Relaxed structures from a DFT study of the reaction HCOOH* → HCOO* + H* on Mo(110) precovered with 7.1 CO per nm²

They can include metastable forms and reference structures, such as a clean host or a free molecule. Learned potentials proposed many of the starting structures, and made any amorphous part.

A slab (C8Mo64O8), relaxed in rev-vdW-DF2 with the first 32 atoms held:
80
Lattice="10.9074 0 0 -3.6358 10.2836 0 0 0 25" pbc="T T F"
Mo 0 0 6
Mo 2.727 0 6
Mo 5.454 0 6
Mo 8.181 0 6
Mo -0.909 2.571 6
Mo 1.818 2.571 6
Mo 4.545 2.571 6
Mo 7.272 2.571 6
Mo -1.818 5.142 6
Mo 0.909 5.142 6
Mo 3.636 5.142 6
Mo 6.363 5.142 6
Mo -2.727 7.713 6
Mo 0 7.713 6
Mo 2.727 7.713 6
Mo 5.454 7.713 6
Mo 0.909 1.285 8.226
Mo 3.636 1.285 8.226
Mo 6.363 1.285 8.226
Mo 9.089 1.285 8.226
Mo 0 3.856 8.226
Mo 2.727 3.856 8.226
Mo 5.454 3.856 8.226
Mo 8.181 3.856 8.226
Mo -0.909 6.427 8.226
Mo 1.818 6.427 8.226
Mo 4.545 6.427 8.226
Mo 7.272 6.427 8.226
Mo -1.818 8.998 8.226
Mo 0.909 8.998 8.226
Mo 3.636 8.998 8.226
Mo 6.363 8.998 8.226
Mo -0.91 2.575 10.441
Mo 1.791 2.551 10.427
Mo 7.29 2.567 10.439
Mo 3.653 5.165 10.423
Mo 1.823 10.281 10.439
Mo 4.527 10.281 10.438
Mo 4.544 2.575 10.501
Mo -1.782 5.139 10.469
Mo 0.938 5.132 10.491
Mo 6.38 5.132 10.469
Mo -2.729 7.717 10.463
Mo -0.013 7.707 10.454
Mo 2.693 7.71 10.465
Mo 5.445 7.732 10.472
Mo -0.905 10.274 10.478
Mo 7.256 10.276 10.479
Mo 0.918 1.274 12.62
Mo 3.642 1.272 12.621
Mo 5.467 3.861 12.617
Mo 1.82 6.439 12.614
Mo 4.531 6.412 12.598
Mo 7.261 6.439 12.591
Mo -0.931 6.453 12.599
Mo -1.81 8.988 12.621
Mo 6.386 8.977 12.619
Mo 6.361 1.27 12.696
Mo 9.101 1.302 12.657
Mo 0.024 3.882 12.72
Mo 8.191 3.858 12.699
Mo 0.88 8.977 12.679
Mo 3.64 9.011 12.698
Mo 2.747 3.861 12.778
C 1.931 2.629 14.176
C 3.602 4.974 14.246
C 7.249 4.607 14.333
C -0.593 4.763 14.436
C 4.683 8.626 14.393
C 5.441 1.664 14.461
C 1.424 8.2 14.476
C 8.726 1.714 14.622
O 1.611 1.986 15.141
O 3.937 5.457 15.28
O 6.911 4.923 15.414
O 5.193 8.487 15.44
O 5.032 1.852 15.539
O -0.791 5.223 15.494
O 1.634 7.768 15.541
O 8.59 1.87 15.762
